Compound; System; Method; Remark; Result
H-terminated Si(110) surface, one H atop each top Si atom, after Cl substitution of 9.6 H nm⁻²; removal of one surface atom as SiCl4(g), 1.25 nm² cell; HSE06//r2SCAN+rVV10; "not checked against measurements; an upper bound"; lowest removal energy found among the sites, with any ligands supplied by the surface 2.42 eV
otherwise H-terminated 4H-SiC(000-1) with bilayer steps; reaction F* + H* → HF(g) (recombinative desorption) at an atom of a step's edge and the lower terrace's nearest (Si-F and C-H), 2.62 nm² cell; HSE06-D3(BJ)//r2SCAN+rVV10; "not checked against measurements; a state with two lone dangling bonds may have a lower, spin-polarized form"; "reaction energy ΔEr to the isolated products 5.11 eV; surface reaction energy excluding product desorption 4.75 eV; ΔE_des of the gaseous product 0.36 eV"